Simulation summary

With PBEsol on HSE06 geometries, we obtain for the Al(Si)–S(Si) pair in diamond cubic silicon (charge 0, spin 1/2, about Cs symmetry, nucleus: Si with 4 Si at 2.35 to 2.36 Å, 3.66 Å from the atom with the most spin) (remark: the isotropic part lacks core polarization) a ²⁹Si isotropic hyperfine coupling constant of -14.0 MHz and an axial component b of the ²⁹Si hyperfine tensor (A∥ = a + 2b) of -0.93 MHz.
With DD-PBE0 on HSE06 geometries, we obtain for the Sn(Si)–V(O) pair in quartz (silica) [P3221, #154] (charge +1, spin 1/2, about C1 symmetry, nucleus: Si with 4 O at 1.58 to 1.81 Å, part of the defect, 4.13 Å from the atom with the most spin) (remark: this charge is never the stable one; the isotropic part lacks core polarization) a ²⁹Si isotropic hyperfine coupling constant of 0.56 MHz and an axial component b of the ²⁹Si hyperfine tensor (A∥ = a + 2b) of -0.31 MHz.